Calculations on IrPtZn5 (P4/mmm, no. 123) with r²SCAN yield a width of the photon-energy range with hyperbolic dispersion of 0.00 eV and a mean ε2 over 800–2500 nm (interband only, no Drude term) of 31.